Computed values

Within r2SCAN+D3(BJ), a N-for-O substitution (N_O) in Nb2O2F3 in No. 15 (1 out of 8) is found to have a DOS within ~0.4 eV of E_F of 0.325 states/eV per atom. A neutral Sn-on-Se antisite defect (Sn_Se) (site 3 of 8) in PtSn2TiSe8 in No. 1 (24-atom supercell) was studied in rev-vdW-DF2, where its DOS within ~0.4 eV of E_F equals 0.304 states/eV per atom. Within HSE12, a Ta-for-Nb substitution (Ta_Nb) (site 3 of 3) in Nb3Si5C8 in No. 156 (16.7% Ta doping) is found to have a DOS within ~0.4 eV of E_F of 0.211 states/eV per atom. Within DFT (r2SCAN), Zr3GeN2 in No. 194 is found to have a DOS within ~0.4 eV of E_F of 0.329 states/eV per atom. Within hybrid DFT (HSE06), a P-for-Ge substitution (P_Ge) (site 1 of 5) in Sn3Si3CGe5 in No. 8 (1 out of 15) is found to have a DOS within ~0.4 eV of E_F of 0.119 states/eV per atom. Within DFT (PBEsol), a neutral vacant Eu site (Va_Eu) in Ru2EuP2 in No. 139 (25-atom supercell) is found to have a DOS within ~0.4 eV of E_F of 1.187 states/eV per atom, a spin polarization around the Fermi energy of 71.05 %, a total spin magnetic moment of the cell of 27.06 μB and a maximum local spin moment of 6.668 μB. Within DFT (PBEsol), a Zr-for-Ti substitution (Zr_Ti) in Al16Pt7Ti6 in No. 225 (1 out of 6) is found to have a DOS within ~0.4 eV of E_F of 0.331 states/eV per atom. A neutral vacant P site (Va_P) (site 1 of 2) in Y8P3S4 in No. 12 (30-atom supercell) was studied in BEEF-vdW, where its DOS within ~0.4 eV of E_F equals 0.436 states/eV per atom.